First-principles data

| Compound | Case | Functional | Remark | Lasting energy change (of the relaxed slab and whatever left it, at rest, over the untouched slab and the free projectile) [eV] |
|---|---|---|---|---|
| Si(100)-(2×1), with one H on each dimer atom, after 6.8 exchanges per nm² of H for F | one impact of a neutral 25 eV Ar atom, incident along the normal, aimed at a point 0.1 Å from the highest Si atom, on a line that passes 0.59 Å from F 1.5 Å above the top and 0.10 Å from Si at the top, slab at 0 K | RPBE on r2SCAN geometries | not checked against measurements; one trajectory, not a mean | 3.23 |